Computed values

rev-vdW-DF2 gives gaseous ZnC8H19NO, the monomer of Zn2(C6H14NO)2(Et)2 (C6H14NO has SMILES CC([O-])CCN(C)C) (from the crystal with space group P-1, 2 formula units per primitive cell) a dipole moment of 4.12 D and a lowest harmonic vibrational wavenumber of 28 cm-1.
transition-state theory on ωB97M-V//r²SCAN+rVV10 gives the reaction PH3(g) + CH3* → PH2* + CH4(g) (exchange with a surface group; the molecule's H atom bonds to the surface group's C atom, and the rest of the molecule stays on the surface) at a surface Ga atom on GaP (001) (2x4 mixed-dimer reconstruction, otherwise clean) (H on an adjacent P, 2.36 nm² surface cell) (remark: not checked against measurements) a log rate (base 10, s⁻¹ per free site) with the gas at 1 Torr as the initial state, at 400 °C of -10.0, a log rate (base 10, s⁻¹ per free site) with the gas at 1 Torr as the initial state, at 550 °C of -7.8, a log rate (base 10, s⁻¹ per free site) with the gas at 1 Torr as the initial state, at 700 °C of -6.2, a log10 of the rate constant in s⁻¹ from the adsorbed state at 400 °C of -4.2, a log10 of the rate constant in s⁻¹ from the adsorbed state at 550 °C of -1.3 and a log10 of the rate constant in s⁻¹ from the adsorbed state at 700 °C of 0.7.
transition-state theory on r²SCAN+rVV10 gives the etch step *Al + *NH2 + HF(g) + HF(g) → *Al-F + HF(g) + NH3(g) (HF turning NH2 into NH3, with a second HF as the proton's relay) on AlN(101̄0) facet whose top Al atoms each carry one NH₂ and whose top N atoms each carry one H (computational cell spanning 0.93 nm² in the surface plane) (remark: not checked against measurements; a higher saddle may lie on the way; the saddle covers only a later part of the step) a log10 rate constant for passage from the start of the path through the transition state (s⁻¹, T = 25 °C) of 3.3, a log10 rate constant for passage from the start of the path through the transition state (s⁻¹, T = 250 °C) of 7.2 and a log10 rate constant for passage from the start of the path through the transition state (s⁻¹, T = 600 °C) of 9.3.
r²SCAN (VASP) predicts that substitutional Cd on the Al site at the (111) intrinsic stacking fault in AlP [F4̄3m] (charge state -1) (remark: not checked against measurements; uncertain by about 0.005 eV from the potential step across the fault) has a dopant segregation energy at the site closest to the fault plane, taken from the side of the polar fault with the lower dopant energy, negative values meaning segregation is favored of -0.001 eV and a minimum segregation energy over sites near the planar fault, for the side of the polar fault on which the defect has the lower energy, negative if bound to the fault of -0.020 eV.
r²SCAN+rVV10//rev-vdW-DF2 predicts that Ru(c-C(CHCH₃)CHCHCHCHCH)(CH₂CHCHCH₂)* → Ru(CH₂CHCHCH₂)* + c-C(CHCH₃)CHCHCHCHCH* on Ru(0001) (remark: this method puts whole depositions too far uphill) has a reaction energy with each species adsorbed separately of -0.47 eV.
transition-state theory on ωB97M-V//r²SCAN+rVV10 gives dicarbonyl(methylcyclopentadienyl)(nitrosyl)molybdenum adsorbed on a full inhibitor layer of acetylacetone (enol) (bound by Hacac + NH2* → C5H7O2* + NH3; 3.4 per nm²), less one molecule per cell, on amorphous Si₃N₄ film surface with NH₂ and NH site densities of 4.3 and 4.3 nm⁻², respectively (cell footprint 1.16 nm²) (remark: not checked against measurements; one patch of a glass that a learned potential made; the slab has a lower form; with estimated vibrations) an Arrhenius activation energy for molecular desorption (250 °C) of 0.82 eV, a log10 of the first-order rate constant for molecular desorption in s⁻¹ at 150 °C of 8.1, a log10 of the first-order rate constant for molecular desorption in s⁻¹ at 250 °C of 10.0 and a log10 of the first-order rate constant for molecular desorption in s⁻¹ at 350 °C of 11.2.
LAK on r²SCAN geometries gives an O atom (bonded to 2 In and 1 Ga; 3.72 Å from the defect) at an O vacancy holding two H (charge +2; as one H on metal and a hydroxyl; the missing O was bonded to 3 In and 1 Ga; nearest metals In at 2.1 Å, Ga at 2.1 Å, In at 2.4 Å, In at 2.6 Å and In at 3.3 Å) in amorphous In-Ga-O with In:Ga = 2:1 (remark: such values missed their lab check; a learned potential made the glass) an oxygen-17 quadrupolar coupling C_Q of 4.83 MHz.
r²SCAN gives the nitrogen-on-oxygen substitutional defect in amorphous indium-gallium-zinc oxide (In:Ga:Zn molar ratio of 2:1:1) (where the host O had one 1.94 Å bond to Zn and three bonds to In of 2.12, 2.14 and 2.19 Å) (remark: a learned potential made the glass; not checked against measurements, and a related check on crystals missed; one site in one model) an ε(+1/-1) − E_v of 0.53 eV.
r²SCAN gives diffusion of interstitial F in Mo [Im3̄m] (at the highest-energy saddle point for 3D diffusion, F coordinated by 5 Mo) an energy ħω of the lower of the two F modes transverse to the diffusion path (frozen lattice) of 51 meV and an energy ħω of the higher of the two F modes transverse to the diffusion path (frozen lattice) of 80 meV.
HSE06 gives a nearest-neighbor F_O–V_Hf pair in HfO₂ [Pca2₁] (lowest-energy configuration for each charge state) (remark: not checked against measurements) a change in defect formation energy at -1.5% volumetric strain under hydrostatic deformation, charge state -1, Fermi level at the VBM of 94 meV, a change in defect formation energy at +1.5% volumetric strain under hydrostatic deformation, charge state -1, Fermi level at the VBM of -105 meV, a change in defect formation energy at -2% biaxial strain in the (001) plane for charge state -1, with the Fermi level at the VBM of -122 meV, a change in defect formation energy at +2% biaxial strain in the (001) plane for charge state -1, with the Fermi level at the VBM of -66 meV, a formation energy relative to the unstrained crystal at -1% strain under [100] uniaxial stress, charge -1, Fermi energy at the valence band edge of -71 meV and a formation energy relative to the unstrained crystal at +1% strain under [100] uniaxial stress, charge -1, Fermi energy at the valence band edge of 56 meV.
rev-vdW-DF2//r²SCAN+rVV10 predicts that SiHCl₃ on Si(100)-(2×1) where every dimer carries one NH₂ on one atom and one H on the other, the NH₂ always on the same side of the row (molecular adsorption, coverage 0.85 nm⁻²) (remark: not checked against measurements; distant slab atoms move, so it may depend on the cell's size) has an adsorption energy, defined as E(adsorbate/surface) − E(surface) − E(free adsorbate) of -0.44 eV.
r²SCAN predicts that a nearest-neighbor Ca_Al–Hᵢ pair in α-Al₂O₃ (charge +1, C1 symmetry, local vibrational mode: the 2nd highest of 3, a bend or wag of H across its bond to O) has a vibrational frequency in the harmonic approximation of 1382 cm-1 and an ω_harm (defect H → D) of 996 cm-1.
CCSD(T)//ωB97X-D3(BJ) gives the gas-phase reaction of Ni(CO)₃ with CH₃OH giving the oxidative-addition product NiH(CH₃O)(CO)₃ (remark: the same calculation in ωB97M-V missed its lab check on activation energies; a large T1 diagnostic; a far lower saddle may exist; its basis overbinds saddles with such heavy atoms, so the barrier is probably too low) an enthalpy barrier at 298 K with respect to the free reactants on the singlet potential energy surface of 145.2 kJ/mol.
optB88-vdW//rev-vdW-DF2 predicts that the reaction CHCHCHCH* → CHCHCHC* + H* on Si-terminated tetragonal MoSi2(112) (remark: not checked against measurements) has a reaction energy with each species adsorbed separately of -0.36 eV.
transition-state theory on r²SCAN+rVV10 predicts that the reaction Hf(NMe2)4 → Hf(NMe2)3* + NMe2* (Hf(NMe2)4 = tetrakis(dimethylamido)hafnium) at a full inhibitor layer of butanethiol (bound by BuSH → C4H9S* + ½ H2; 6.1 per nm²) on clean Cu(111) (at a gas pressure of 10 Pa, in a 1.48 nm² simulation cell) (remark: not checked against measurements; a surface atom is drawn up, over an unknown barrier; from a constrained structure, not a true saddle; its electronic state is in doubt; with estimated vibrations) has a log10 of the attempt frequency for reaction from the adsorbed state in s⁻¹ at 250 °C of 9.9 and a log10 of the first-order rate constant for reaction of the adsorbed species, in s⁻¹, at 250 °C of -30.9.
HSE06-D3(BJ)//r²SCAN+rVV10 gives the ligand transfer F* + TiCl4 → Cl* + TiFCl3, which hands Cl to the added Zr atom (originally bonded to 6 F) on β-ZrF4(100) with one added ZrF4 unit (1.54 nm² cell) (remark: r2SCAN+rVV10 missed its lab check on barriers; a higher saddle may lie on the way; a lower path may exist; the saddle may be that of another motion; this method's largest rise lies between other states) a reaction barrier with respect to the adsorbed reactant of 0.05 eV, a transition-state energy relative to the separated reactants of -0.95 eV, a reverse activation barrier relative to an intermediate of 0.16 eV and a max_(i<j) (E_j − E_i) along the reaction path, including desorption of 1.06 eV.
rev-vdW-DF2 with HSE06 band edges predicts that Fᵢ in tetragonal PbTiO₃ [P4mm] (using elemental reference phases for the atomic chemical potentials) (remark: a lower state may be missing; not checked against measurements) has a formation energy with the Fermi level at midgap of -1.17 eV and a thermodynamically stable charge state at E_F = E_VBM + E_g/2 of -1 e.
ωB97M-V/C-PCM//B3LYP-D4 with no outer waters predicts that the reaction of [Ni(H₂O)₆]²⁺ with C₁₀H₈N₂ in water to give [Ni(C₁₀H₈N₂)(H₂O)₄]²⁺ and 2 H₂O (ligand, in any protonation state: 2,2′-bipyridine) (remark: the same calculation in ωB97M-V/SMD missed its lab check) has a log10 of the complex formation constant at 25 °C of 15.1.
rev-vdW-DF2//r²SCAN+rVV10 gives the reaction H2 → H* + H* on wurtzite CoO(0001) with 5.7 bridging OH per nm² (a model of cobalt's native oxide) (1.40 nm² cell) (remark: not checked against measurements; this method nearly closes the oxide's gap) an E(adsorbed products) − E(separated reactants) of -0.23 eV.
r²SCAN predicts that wurtzite GaN with Mg on 8.33% of the cation sites and Zr on 8.33% of the cation sites (stress-free, one quasi-random Ga40Mg4Zr4N48 cell) (remark: not checked against measurements) has an ε_11^S (static, ⊥ c) of 10.22 and an ε_∥(0) for E ∥ c at fixed strain of 12.40.
r²SCAN with semicore states gives an O atom (bonded to 1 Ga and 2 Zn at 1.81 to 1.88 Å) in amorphous phase of In-Ga-Zn-O with 1:3:2 cation stoichiometry (pristine structure from quench run 4) (remark: such values missed their lab check; a learned potential made the glass) an oxygen-17 quadrupolar coupling C_Q of 4.98 MHz.
r²SCAN gives an O atom (bonded to 2 Ga and 1 Zn; 3.60 Å from the defect) at an O vacancy holding one H (charge -1; as H on metal; the missing O was bonded to 2 Ga and 1 Zn; nearest metals Ga at 1.4 Å, Zn at 1.5 Å, Ga at 2.1 Å, Zn at 3.1 Å and Ga at 3.3 Å) in amorphous Ga-Zn-O with Ga:Zn = 2:1 (remark: such values missed their lab check; a learned potential made the glass; metals trap two of the electrons, and in HSE06 such forms are almost never as stable as charge +1; the sign means little, as η is near 1) an oxygen-17 quadrupolar coupling C_Q of -5.39 MHz and a quadrupole asymmetry parameter η of 0.94.
r²SCAN + T-matrix and Boltzmann transport gives Ge_C in 4H-SiC [P6₃mc] (4H, hexagonal C site, charge state +1, 1 unpaired electron, defect concentration 1×10²⁰ cm⁻³, free-carrier scattering neglected) (remark: this method missed its lab check on dopants that give free carriers; leaves out scattering by the defect's spin or reorientation; rough, as its electronic state depends on the k-points) an average defect scattering rate of 2 THz phonons from mass contrast alone of 0.38 ns⁻¹, an average defect scattering rate of 3 THz phonons from mass contrast alone of 2.4 ns⁻¹, an average defect scattering rate of 4 THz phonons from mass contrast alone of 11 ns⁻¹, an average defect scattering rate of 6 THz phonons from mass contrast alone of 180 ns⁻¹, an average defect scattering rate of 8 THz phonons from mass contrast alone of 120 ns⁻¹ and an average defect scattering rate of 12 THz phonons from mass contrast alone of 62 ns⁻¹.
HSE06 ΔSCF on r²SCAN+rVV10 geometries predicts that a surface O atom (bonded to Ga, and to Si of the adsorbate; 0.4 Å above the adsorbate-free surface's top heavy atom) beside reacted trisilylamine (split into H8NSi3 (on O and Zn) and H (on Ga)) on clean amorphous InGaZnO₄ (surface coverage 0.86 nm⁻²) (remark: its lab check passed, but had no case like this; one small patch, and a learned potential made the glass; other products may be lower) has an O 1s binding energy (referenced to the vacuum level of the adsorbate-free surface, calibrated to one measured line) of 537.19 eV and a XPS chemical shift of O 1s from the substrate component of 1.14 eV.